Simulation summary

## Au5Al (Pmmn)
PBEsol results
lowest optical phonon frequency at Γ (imaginary shown as negative): 40.03 cm^-1